{"formula": "gallium(III) nitride (GaN)", "case": "phosphorus–phosphorus complex (P_N–P_N), charge +1, spin 1/2, about Cs symmetry, nucleus: Ga with 3 N at 1.92 Å and 1 P at 2.29 Å, 2.29 Å from the atom with the most spin, mean of 2 alike", "xc": "PBEsol on HSE06 geometries", "remark": "this charge is never the stable one; the isotropic part lacks core polarization", "A_iso(⁶⁹Ga) [MHz]": 57.3, "Ga-69 dipolar hyperfine constant A_dip (A∥ = A_iso + 2A_dip) [MHz]": 20.7}
{"formula": "beta-Ga2O3", "sg": "C2/m", "case": "Pt on Ga's site, charge 0, spin 1/2, on the Ga site with 6 O at a mean 2.00 Å, about C1 symmetry, nucleus: Ga with 6 O at 1.93 to 2.13 Å, 3.13 Å from the atom with the most spin", "xc": "PBEsol on HSE06 geometries", "remark": "the isotropic part lacks core polarization", "A_iso(⁶⁹Ga) [MHz]": -16.5, "Ga-69 dipolar hyperfine constant A_dip (A∥ = A_iso + 2A_dip) [MHz]": 0.23}